Computed values

formula  case  method  remark  result
two-atom system of uncharged O and Nb in free space  lowest electronic state found, head-on collision, vs. center-of-mass energy  scalar-relativistic Hartree-Fock  not checked against measurements  distance of closest approach at 1 eV 1.341 Å; distance of closest approach at 3 eV 1.301 Å; distance of closest approach at 10 eV 1.191 Å; distance of closest approach at 30 eV 1.035 Å; distance of closest approach at 100 eV 0.834 Å; distance of closest approach at 300 eV 0.646 Å
amorphous HfO2 bearing 6.7 OH groups per square nanometer  surface Hf atom (bonded to 6 O, and to N of the adsorbate; 3.2 Å below the adsorbate-free surface's top heavy atom) beside intact adsorbed NH3, adsorbate coverage of 0.84 per nm²  PBEsol ΔSCF on r²SCAN+rVV10 geometries  its lab check passed, but had no case like this; one small patch, and a learned potential made the glass; its calibration, in a metal, may not carry over; less sure for a transition metal in a compound  BE(Hf 4f7/2) relative to E_vac of the surface prior to adsorption (single-line experimental calibration) 20.41 eV
bare amorphous InGaZnO4  surface In atom (bonded to 4 O, and to Cl of the adsorbate; 1.0 Å below the adsorbate-free surface's top heavy atom) beside intact adsorbed InCl3, coverage 0.86 per nm²  r²SCAN ΔSCF on r²SCAN+rVV10 geometries  its lab check passed, but had no case like this; one small patch, and a learned potential made the glass  In 3d5/2 binding energy shift relative to the substrate peak 0.05 eV; initial-state In 3d5/2 chemical shift referenced to the substrate signal -0.06 eV; final-state contribution to the In 3d5/2 core-level shift relative to the substrate peak 0.11 eV
[Ru(H2O)6]³⁺(aq) + Br⁻(aq) ⇌ [RuBr(H2O)5]²⁺(aq) + H2O  -  ωB97M-V/C-PCM//B3LYP-D4 with no outer waters  the same calculation in ωB97M-V/SMD missed its lab check  log10 of the association constant at 25 °C 15.1
free-standing ZrO2 slab (parent phase: polar orthorhombic Pca21, orientation: (011), cation layers: 8)  polar c axis, coverage of 3 HF per 38 Å² on each face  one-shot HSE06 on r²SCAN+rVV10 orbitals and geometries  not checked against measurements; includes the effect of the field from its faces' net charge  surface excess energy per unit area relative to the parent crystal and gaseous HF at 0 K, averaged over both sides -0.726 J/m2; energy with respect to the bulk monoclinic (P21/c) phase and isolated HF at 0 K -152.0 meV per cation
elementary step Mo(CO)* → Mo* + CO* on the Si-terminated Mo5Si3(110) slab  -  optB88-vdW//rev-vdW-DF2  this method puts whole depositions too far uphill  energy of reaction with all species adsorbed separately 0.74 eV
gas-phase reaction Co(CO)3(NO) → Co(CO)2(NO) + CO  -  r²SCAN+rVV10//PBE0-D3(BJ)  the same calculation in ωB97M-V missed its lab check  reaction enthalpy at 298 K 191.2 kJ/mol
gas-phase reaction Sb(vinyl)Cl2 → SbCl2 + vinyl  -  PBE0-D3(BJ)  -  initial-state Sb-C bond length for the ligand that is lost 2.118 Å; total Wiberg-Mayer bond order to the dissociating ligand 0.92; relaxed force constant of the dissociating bond 232 N/m; atoms-in-molecules (AIM) charge on the leaving ligand in the reactant -0.33 e; electronic dissociation energy with fragments kept at their geometries in the reactant 294 kJ/mol